Computed values

[ωB97M-V without VV10//ωB97X-D3(BJ)] gaseous IrCp(C2Me2)(CO), name: (2-butyne)(carbonyl)(cyclopentadienyl)iridium (remark: not checked against measurements): isotropic static electronic polarizability = 22.4 Å³
[ωB97M-V without VV10//ωB97X-D3(BJ)] gaseous Zn(NEtMe)2, name: bis(ethylmethylamido)zinc (remark: not checked against measurements): isotropic static electronic polarizability = 18.1 Å³
[ωB97M-V without VV10//ωB97X-D3(BJ)] gaseous Si(iPr)Cl2, name: dichloro(isopropyl)silicon (remark: not checked against measurements): isotropic static electronic polarizability = 14.1 Å³
[ωB97M-V without VV10//ωB97X-D3(BJ)] gaseous BHF, name: fluorohydridoboron (remark: not checked against measurements): isotropic static electronic polarizability = 3.03 Å³
[ωB97M-V without VV10//ωB97X-D3(BJ)] gaseous SiH3Me, name: methylsilane (remark: not checked against measurements): isotropic static electronic polarizability = 6.38 Å³
[ωB97M-V without VV10//ωB97X-D3(BJ)] gaseous TiCl2(OH)2, name: dichlorodihydroxotitanium (remark: not checked against measurements): isotropic static electronic polarizability = 11.0 Å³
[ωB97M-V without VV10//ωB97X-D3(BJ)] gaseous Mo(NMe2)3, name: tris(dimethylamido)molybdenum (remark: not checked against measurements): isotropic static electronic polarizability = 23.4 Å³
[ωB97M-V without VV10//ωB97X-D3(BJ)] gaseous Hf(vinyl)(OMe)3, name: trimethoxo(vinyl)hafnium (remark: not checked against measurements): isotropic static electronic polarizability = 18.0 Å³
[ωB97M-V without VV10//ωB97X-D3(BJ)] gaseous Si(iBu)F3, name: trifluoro(isobutyl)silane (remark: not checked against measurements): isotropic static electronic polarizability = 10.7 Å³
[ωB97M-V without VV10//ωB97X-D3(BJ)] gaseous In(MeCp), name: (methylcyclopentadienyl)indium (remark: not checked against measurements): isotropic static electronic polarizability = 16.5 Å³
[ωB97M-V without VV10//ωB97X-D3(BJ)] gaseous AlBr2I, name: dibromoiodoaluminium (remark: not checked against measurements): isotropic static electronic polarizability = 15.0 Å³
[ωB97M-V without VV10//ωB97X-D3(BJ)] gaseous Mo(CO)(PH3), name: carbonyl(phosphine)molybdenum (remark: not checked against measurements; a ground state's spin is unsure): isotropic static electronic polarizability = 15.1 Å³
[ωB97M-V without VV10//ωB97X-D3(BJ)] gaseous AlH3(PH3), name: trihydrido(phosphine)aluminium (remark: not checked against measurements): isotropic static electronic polarizability = 9.41 Å³
[ωB97M-V without VV10//ωB97X-D3(BJ)] gaseous In(iPr-fmd)2, name: bis(N,N'-diisopropylformamidinato)indium (remark: not checked against measurements): isotropic static electronic polarizability = 37.4 Å³
[ωB97M-V without VV10//ωB97X-D3(BJ)] gaseous Nb(NtBu)(NEt2), name: (tert-butylimido)(diethylamido)niobium (remark: not checked against measurements; a ground state's spin is unsure): isotropic static electronic polarizability = 28.1 Å³
[ωB97M-V without VV10//ωB97X-D3(BJ)] gaseous WH6, name: tungsten hexahydride (remark: not checked against measurements): isotropic static electronic polarizability = 7.26 Å³